Computed values

RbCrH4 (P-62m)
functional: DFT (r2SCAN)
largest atomic moment: 2.13 μB
magnetisation: 0.00 T
lead of parallel spins over the best other order: -92 meV per magnetic atom

OsCrSr3O7 (I4mm, No. 107)
functional: DFT (r2SCAN)
largest atomic moment: 2.15 μB
magnetisation: 0.00 T
size of the spin polarisation at Fermi level: 0.0 %
lead of parallel spins over the best other order: -138 meV per magnetic atom

CrCsICl2 (I4/mcm, No. 140)
functional: DFT (r2SCAN)
largest atomic moment: 3.47 μB
magnetisation: 0.30 T
size of the spin polarisation at Fermi level: 100 %
lead of parallel spins over the best other order: 11 meV per magnetic atom

RuNiLaNaO6 (P2_1, No. 4)
functional: r²SCAN+U
largest atomic moment: 1.66 μB
magnetisation: 0.40 T
size of the spin polarisation at Fermi level: 100 %
lead of parallel spins over the best other order: 5 meV per magnetic atom